Simulation summary

| Crystal | Case | Method | Remark | Result |
|---|---|---|---|---|
| m-HfO2 (-111) slab in vacuum (P21/c, 5 cation layers) | with 1 adsorbed HF per face in a 44 Å² surface unit cell | r2SCAN+rVV10 | not checked against measurements; sensitive to the arrangement of H; the k-mesh can miss a band edge | ionisation energy (face with the higher vacuum level) 7.56 eV; ionisation energy (face with the lower vacuum level) 6.84 eV; electron affinity (face with the higher vacuum level) 2.94 eV; electron affinity (face with the lower vacuum level) 2.21 eV; computed band gap (counting any surface states) 4.6 eV |
| a free-standing (001) film of 6 cation layers cut from monoclinic (P21/c) ZrO2 | with 1 NH3 taken up on each face per 27 Å² cell | r2SCAN+rVV10 | not checked against measurements; sensitive to the arrangement of H; the k-mesh can miss a band edge | ionisation energy (mean of both faces) 6.01 eV; electron affinity (mean of both faces) 2.31 eV; computed band gap (counting any surface states) 3.7 eV |
| m-Hf0.5Zr0.5O2 (111) slab in vacuum (P21/c, 5 cation layers) | Hf and Zr on alternating planes, each surface covered with 3 H2O per 49 Å² cell | r2SCAN+rVV10 | the same calculation in HSE06 missed its lab check; sensitive to the arrangement of H; the k-mesh can miss a band edge | ionisation energy (from the bulk band edge, face with the higher vacuum level) 6.73 eV; ionisation energy (from the bulk band edge, face with the lower vacuum level) 6.68 eV |
| suspended 4-cation-layer-thick TiO2 membrane cut parallel to the (100) plane of anatase (I41/amd) | pristine surface | r2SCAN+rVV10 | the same calculation in HSE06 missed its lab check; the k-mesh can miss a band edge | ionisation energy (from the bulk band edge, mean of both faces) 7.30 eV |